Computed values

Task: estimate the rev-vdW-DF2 result for BF$_{3}$ on W(110) bearing a (2×1) half layer of O at threefold sites (not dissociated, surface concentration 0.88E14 cm-2).
Answer: minimum F-W distance between adsorbate F and surface W 2.24 angstrom